Simulation summary

Al2CO (space group P-6m2), at 9 GPa / PBE0@PBE / computed energy gap: 3.9 eV
Hf2PtNiGe2 (space group P-4m2), +2% biaxial strain in the (001) plane / PBEsol / computed energy gap: 0.3 eV